First-principles data

- slab model of the orthorhombic Pca21 ZrO2 (001) surface (free-standing, 6 cation layers), polar axis c, with 1 H2O taken up on each face and 1 × (H⁺ taken off on the positive face and H⁺ added on the negative face) per 27 Å² cell: one-shot HSE06 on r²SCAN+rVV10 orbitals and geometries (remark: not checked against measurements; sensitive to the arrangement of H; the k-mesh can miss a band edge) EA (bulk band edge, positive polar face) 1.93 eV, electron affinity E_vac − EC (bulk EC, surface with negative bound polarization charge) 0.96 eV
- slab model of the tetragonal Hf0.5Zr0.5O2 (101) surface (P42/nmc, free-standing, 5 cation layers), indexed on a 3.6 × 3.6 × 5.2 Å cell, Hf and Zr in alternate planes, with 1 × (3 O replaced by 2 N) on each face per 45 Å² cell: r²SCAN+rVV10 (remark: not checked against measurements; it may have no barrier to the lower form; only metastable; the k-mesh can miss a band edge) electron affinity (EA) from the bulk conduction band minimum, higher-vacuum-level face 3.02 eV, χ (bulk CBM, lower-E_vac side) 2.67 eV
- a free-standing (111) film of 5 cation layers cut from non-polar orthorhombic (Pbcn) HfO2, indexed on a 4.9 × 5.7 × 5.2 Å cell, with 4 H2O taken up on each face per 48 Å² cell: r²SCAN+rVV10 (remark: not checked against measurements; some molecules are loosely bound and turn easily; sensitive to the arrangement of H; the k-mesh can miss a band edge) electron affinity (EA) from the bulk conduction band minimum, higher-vacuum-level face 1.92 eV, χ (bulk CBM, lower-E_vac side) 1.50 eV
- isolated TiO2(101) slab of 4 cation layers cleaved from bulk anatase (I41/amd), 2×1 cell, with 1 NH3 taken up on each face per 39 Å² cell: one-shot HSE06 on r²SCAN+rVV10 orbitals and geometries (remark: not checked against measurements; sensitive to the arrangement of H; one-shot gaps come out too wide in this compound; the k-mesh can miss a band edge) electron affinity (EA) from the bulk conduction band minimum, higher-vacuum-level face 2.43 eV, χ (bulk CBM, lower-E_vac side) 2.39 eV
- substrate-free cubic CeO2 film (Fm-3m fluorite phase, (100) orientation, 2 cation layers), bare: r²SCAN+rVV10 (remark: not checked against measurements; it may have no barrier to the lower form; only metastable; the k-mesh can miss a band edge) electron affinity (EA) from the bulk conduction band minimum, higher-vacuum-level face 4.47 eV, χ (bulk CBM, lower-E_vac side) 4.43 eV